low-density a-InGaZnO4 model with ρ = 5.24 g·cm⁻³, Zn atom (bonded to 3 O; 3.45 Å from the defect) at interstitial H (charge -1; as H on metal; nearest metals In at 1.9 Å, In at 2.1 Å, Ga at 3.1 Å, Zn at 3.3 Å and Zn at 3.5 Å) by HSE06 on r2SCAN geometries (remark: such values missed their lab check; a learned potential made the glass; usually not the lowest form at this charge) -> ⁶⁷Zn quadrupole coupling C_Q (eQV_zz/h) 54.2 MHz